Calculated properties

CuIn31Sn16Se16(111) surface [P2, #3] by r2SCAN+rVV10 => surface formation energy 0.6 J/m²
Sc5Sb3S [P6_3/mcm, #193] by r2SCAN meta-GGA => modulus of elasticity in shear 53 GPa, Young modulus 133 GPa
SrCd15O16 [Im-3m, #229] by HSE06 hybrid DFT => mass density 7.95 g/cm^3, ΔE vs. competing phases 3 meV per atom
Li2NiSiO4 (lithium nickel silicate) [Pmn2_1, #31], (010) face by r2SCAN meta-GGA => valence band maximum below the vacuum level 4.9 eV